Calculated properties

ordered Ta0.5Nb0.5P (Pc), (010) surface, 14.1-Å-thick slab | PBEsol | mean distance to the nearest neighbour 2.474 Å | distance between the film's outermost nuclei 13.09 Å | shortest distance between two atoms 2.361 Å
rock-salt silver(I) chloride, (110) surface, 9.6-Å-thick slab | PBEsol | mean distance to the nearest neighbour 2.658 Å | distance between the film's outermost nuclei 7.748 Å | shortest distance between two atoms 2.613 Å
Hf2ZrS3Se3 (Cm), sheet, 2-layer slab | r2SCAN (remark: doubtful) | electron affinity 5.13 eV
PtSiS (P213) | MACE-MPA-0 (machine-learned potential) | volume 16.7 Å³ per atom
CsCdF3 (R-3m), Sr substituting for Cs, under +3% of biaxial strain in the (111) plane (on the ordered crystal's own axes), 1 in 8 | PBE (remark: doubtful) | substitution energy -0.86 eV
B2 CoFe (Pm-3m), (110) surface, 10.0 Å film | PET-OMat-S (machine-learned potential) | surface energy 2.31 J/m²
ordered PtGe0.5Si0.5 (Pmc21), (110) surface, 9.3-Å-thick slab | revPBE | density of states within about 0.2 eV of the Fermi level 0.279 states/eV per atom
AgO4I (I-42m), (110) surface, 3.7-Å-thick slab | PBE | ionization potential 7.14 eV
LaCuPt4 (Cmmm) | PET-OMat-S (machine-learned potential) | energy of formation -0.73 eV per atom
ScCu2InO4 (C2/m) | PBEsol (remark: doubtful) | hole mass (harmonic mean over directions) 3.340 m_e
GeSb2SeTe3 (R3m), sheet, 1 layer | rev-vdW-DF2 (remark: doubtful) | electron affinity 4.33 eV
InI, (001) film, about 12 Å thick, with Tl for the outermost In | PBE | electron affinity 3.43 eV